At the PBEsol level, ZnSnN2 (space group F-43m) shows a ΔE vs. R3m order of 10.42 meV/atom. According to PBE, AuCu3-type YPt3 has a D(E) averaged from about 0.2 eV below to about 0.2 eV above EF of 0.690 states/eV per atom and an average Fermi velocity of 3.996 10⁵ m/s. According to LDA, Cr3MoO12 (space group I4mm) (constrained to the W3MoO12 lattice) (remark: doubtful) has a mean nearest-neighbor separation of 1.741 angstrom and an average distance from the Cr site to its first coordination shell of 1.876 angstrom. At the PBE level, ZrTiNbN3 (space group I4mm) (-1% (001) biaxial strain) shows a unit-cell parameter a of 3.105 angstrom, a unit-cell parameter c of 13.40 angstrom, a theoretical density of 7.043 g/cm³, a mean nearest-neighbor separation of 2.150 angstrom, a shortest Nb nearest-neighbour distance of 2.143 angstrom and a d_max from Nb to its first coordination shell of 2.371 angstrom. At the PBE level, Sn2PbSi5 (space group Pm) (+2.4% (001) biaxial strain) shows an atomic volume of 27.3 Å³ per atom. At the PET-MAD-S 1.6 (machine-learned potential) level, Ni2GeSi (space group P21/m) (at 6 GPa) shows an atomic volume of 12.2 Å³ per atom. At the rev-vdW-DF2 level, Cd3ZnTe4 (space group P3m1) shows a me* of 0.04 m₀. According to PBE, ordered SnSe0.5Te0.5 (space group R-3m) has a lowest zone-center optical phonon frequency (negative if imaginary) of -33.14 1/cm. At the r2SCAN level, YSc4N5 (space group I4/m) shows a Debye temperature from elastic constants of 823.7 K. At the GFN1-xTB (tight binding) level, R8 Ge (space group R-3) (-1.5% biaxial strain in the (11-20) plane) shows a computed energy gap of 0.00 eV. At the r2SCAN+D3(BJ) level, Na3SbAs2Br2 (space group Fmm2) (remark: doubtful: it includes the strain energy of another functional's geometry) shows a ΔHf of -0.78 eV per atom. According to r2SCAN+D3(BJ), Bi3SbTe6 (space group R3m) (-1.5% biaxial strain in the (0001) plane) has an atomic volume of 33.9 Å³ per atom. According to HSE06, Na2Cu2WO6 (space group C2/m) has a computed energy gap of 3.60 eV. At the GFN1-xTB (tight binding) level, 24R-SiC (space group R3m) (+3% biaxial strain in the (0001) plane) shows a computed energy gap of 2.05 eV. As measured, unstrained SiC (24R, R3m) has a band gap of 2.73 eV (8 K, exciton energy gap). According to PBE, Mg6ZnO7 (space group R-3m) (uniaxially strained by +1.6% along [0001]) has a computed minimum direct energy gap of 3.200 eV. According to PBE, TaNbCN (space group Cm) (at a pressure of 1.5 GPa) has a d_max from Nb to its first coordination shell of 2.267 angstrom and a volume change of -0.495 %. According to mBJ, ordered SnGe0.5Si1.5N4 (space group Pm) (uniaxially strained by +2.4% along [001]) has a computed energy gap of 2.87 eV. At the MACE-MPA-0 (machine-learned potential) level, ordered Sn0.375Si0.125Ge0.5 (space group R3) (-1% (0001) biaxial strain) shows a strain-induced change in total energy of 1.096 meV/atom and a ⟨σ∥⟩ (tension positive) of -0.695 GPa. According to HSEsol, Ba2TiPbO6 (space group Amm2) (+3% (001) biaxial strain) has a computed minimum direct energy gap of 1.753 eV. At the SevenNet-0 (machine-learned potential) level, BaPbSn2O6 (space group I-42m) shows an atomic volume of 14.4 Å³ per atom. At the PBE level, tetragonal spinel lithium zinc niobate shows a computed energy gap of 3.94 eV. At the rev-vdW-DF2 level, ordered Sn0.5Ge0.5O (space group P4/nmm) shows a ΔHf of -1.33 eV per atom. At the PET-OMat-S (machine-learned potential) level, Co2Cu2InAl (space group P-6m2) shows a single-crystal elastic constant C44 of 26.01 GPa. According to r2SCAN, GeSi11 (space group Cm) has a hole conductivity effective mass (directional harmonic mean) of 0.207 m₀.